Computed values

atomic F adsorbed on Si-terminated Mo3Si(110) by optB88-vdW//rev-vdW-DF2 (remark: the same calculation in rev-vdW-DF2 missed its lab check) => adsorbate binding energy (negative = attractive) -5.08 eV, E_f (vs. HF(g), H2(g)) -1.29 eV
3C-SiC (F-43m) containing 1.5×10²¹ cm⁻³ of substitutional Sb_C (3.12% of the C sublattice), neutral dopants in a periodic supercell, undoped r2SCAN lattice parameters, without SOC by DFT (r2SCAN) (remark: the same calculation in HSE06 missed its lab check) => optical effective mass m*_opt from rigidly filling the undoped host's conduction band with as many electrons 0.372 m_0, bare plasma energy for the same number of electrons in the rigid bands of the undoped host 2.37 eV
cubic BAs in F-43m, #216, Fe_B center, q = +1, defect density 1×10²⁰ cm⁻³, RTA at 300 K, without phonon-carrier scattering by r2SCAN + T-matrix and Boltzmann transport (remark: this method missed its lab check on dopants that give free carriers) => phonon frequency at 50% thermal conductivity accumulation 3.6 THz, phonon mean-free-path threshold below which 50% of heat conduction occurs 210 nm
amorphous SiO2 with 4.1 OH per nm², O atom (in C6H15O3Si; bonded to C and Si; one of 2 alike) of the adsorbed product of the step O-H* + Si(OEt)4 → O-Si(OEt)3* + EtOH, coverage 0.69 per nm² by HSE06 ΔSCF on r2SCAN+rVV10 geometries (remark: not checked against measurements; one small patch, and a learned potential made the glass; the surface is metastable, as it has a lower form; the product may have lower forms) => O 1s BE shift from O bonded to C and Si in TEOS vapor 0.20 eV
molybdenite (MoS2) in P63/mmc, #194, F_S-H_i complex, 2H polytype, at the measured lattice, charge 0, Cs symmetry, local vibrational mode: the 3rd highest of 3, a bend or wag of H across its bonds to Mo and F by RPBE => harmonic frequency 619 1/cm
gas-phase reaction Hf(OMe)3(SMe) → Hf(OMe)3 + SMe by PBE0-D3(BJ) => length of the Hf-S bond to the dissociating ligand before dissociation 2.450 angstrom, sum of Wiberg-Mayer bond orders to the leaving ligand 0.94, reciprocal of the compliance constant of the bond that breaks 184 N/m, net Bader charge on the leaving group in the reactant -0.61 e, vertical bond dissociation energy, electronic energy only 388 kJ/mol
amorphous In-Ga-Zn-O (In:Ga:Zn = 3:1:2), Ga atom (bonded to 4 O at 1.80 to 1.86 Å), melt-quench model no. 3, without defects by LAK on r2SCAN geometries (remark: such values missed their lab check; a learned potential made the glass) => gallium-71 quadrupolar coupling C_Q -10.9 MHz
a-InGaO (In:Ga = 3:1), O atom (bonded to 1 In and 2 Ga; 1.83 Å from the defect) at interstitial H (charge -1; as a hydroxyl; nearest metals In at 2.7 Å, In at 2.7 Å, In at 2.7 Å, Ga at 2.8 Å and In at 3.2 Å) by DFT (r2SCAN) (remark: not checked against measurements; a learned potential made the glass; metals trap two of the electrons, and in HSE06 such forms are almost never as stable as charge +1; includes a lasting rearrangement of the glass; without the cell's charged background, about 0.2 eV higher per unit of positive charge; with the core hole its sign may differ) => initial-state oxygen 1s core-electron binding energy minus its mean value in the film without defects 0.54 eV, O 1s binding energy shift without final-state effects, relative to the same atom in the absence of the defect 0.41 eV
aqueous complexation of [Ni(H2O)6]²⁺ by C2H8N2 yielding [Ni(C2H8N2)(H2O)4]²⁺ + 2 H2O, ligand, in any protonation state: ethylenediamine by LC-ωPBE-D3(BJ)/SMD//B3LYP-D4 with no outer waters (remark: the same calculation in ωB97M-V/SMD missed its lab check; the method's mean absolute error on like measurements is 8.8 log units) => log10 of the stability constant at 25 °C 16.8
decomposition of surface-bound CH3CO to surface-bound CH3C and oxygen adatom on Cu(111) by rev-vdW-DF2 (remark: this method missed its lab check) => activation energy from the adsorbed reactant 1.68 eV
amorphous In-Ga-Zn-O (In:Ga:Zn = 2:1:1), O atom (bonded to 3 In and 1 Zn; 3.20 Å from the defect) at interstitial H (charge +1; as a hydroxyl; nearest metals Ga at 2.3 Å, Zn at 2.5 Å, In at 2.7 Å, Ga at 2.7 Å and Zn at 2.8 Å) by HSE06 on r2SCAN geometries (remark: such values missed their lab check; a learned potential made the glass) => oxygen-17 quadrupolar coupling C_Q 2.40 MHz
CH3NH on Ni(111) by r2SCAN+rVV10//rev-vdW-DF2 (remark: the same calculation in rev-vdW-DF2 missed its lab check) => formation energy taking CH4(g), NH3(g) and H2(g) as reference states 0.48 eV